Q: What does DFT-PBE give for tetragonal Cu₄Ag₂Ni [I4mm, No. 107]?
A: The density of states within about 0.2 eV of the Fermi level is 0.358 states/eV per atom.

Q: What does DFT-PBEsol give for rock-salt scandium(III) nitride [Fm3̄m, No. 225]?
A: The density of states within about 0.2 eV of the Fermi level is 0.031 states/eV per atom.

Q: What does DFT-r2SCAN give for TaMoN [P4/nmm] (-1.5% biaxial strain in the (110) plane)?
A: The density of states within about 0.2 eV of the Fermi level is 0.244 states/eV per atom, the energy relative to the unstrained cell is 12.74 meV/atom and the mean in-plane stress, positive in tension is -11.06 GPa.

Task: estimate the DFT-PBE result for NiFe [Pm-3m].
Answer: density of states within about 0.2 eV of the Fermi level 1.599 states/eV per atom, mean Fermi velocity 2.667 10⁵ m/s, spin polarisation near the Fermi level -78.51 % and largest spin moment on one atom 2.806 μB
Experiment gives Fe0.5Ni0.5 (alloy, Fm-3m) an ordered moment of 2.54 μB (single crystal, for Fe, 300 K, disordered, neutron scattering).